Calculated properties

We ran HSE06 on r2SCAN geometries on an O atom (neighbours Ga at 1.83 Å (which has 3 O), In at 2.18 Å (5 O), In at 2.19 Å (5 O); 2.8 Å from the defect) at an O vacancy holding one H (charge 0; as H on metal; the missing O was bonded to 1 In and 2 Ga; nearest metals Ga at 1.6 Å, In at 2.1 Å, Ga at 2.4 Å, In at 3.5 Å and Zn at 3.5 Å) in low-density amorphous structure of InGaZnO$_{4}$ at 5.53 grams per cubic centimetre (remark: not checked against measurements; a learned potential made the glass; this form is never the stable one in HSE06) and found that its isotropic ¹⁷O hyperfine coupling is -79.0 MHz, its principal ¹⁷O hyperfine value (smallest in size) is -50.0 MHz, its principal ¹⁷O hyperfine value (middle in size) is -51.0 MHz and its principal ¹⁷O hyperfine value (largest in size) is -135 MHz. When a W-on-Hf substitution (WHf) in baddeleyite-type hafnium(IV) oxide (total spin moment of 0 μB in the +2 charge state and 1 μB in the +1 charge state) is calculated with DD-r2SCAN (remark: such barriers missed their lab check, and real ones can be far lower), the classical capture barrier from the configuration-coordinate curves (electron capture at charge +2) is 1.58 eV and the Marcus capture barrier (electron capture at charge +2) is 1.62 eV. We ran r²SCAN on an O atom (bonded to 1 In and 3 Zn; 2.68 Å from the defect) at interstitial H (charge -1; as a hydroxyl; nearest metals Zn at 2.3 Å, Zn at 2.4 Å, In at 2.5 Å, In at 2.7 Å and In at 3.3 Å) in In-Ga-Zn oxide (amorphous, 2:1:2 metal atomic ratio) (remark: not checked against measurements; a learned potential made the glass; metals trap two of the electrons, and in HSE06 such forms are almost never as stable as charge +1; includes a lasting rearrangement of the glass; without the cell's charged background, about 0.2 eV higher per unit of positive charge; with the core hole its sign may differ) and found that its initial-state O 1s binding-energy shift (relative to its element's mean in the defect-free film) is 0.09 eV and its initial-state O 1s binding-energy shift (relative to the same atom without the defect) is 0.19 eV. When triethylaluminium adsorbed on bare Cu(111) (0.88 nm² cell, gas at 10 Pa) is calculated with transition-state theory on rev-vdW-DF2//r2SCAN+rVV10 (remark: this method missed its lab check on desorption; crowded by its periodic images), the log10 of the equilibrium fractional coverage by the intact molecule, ignoring reactions (250 °C) is -4.6.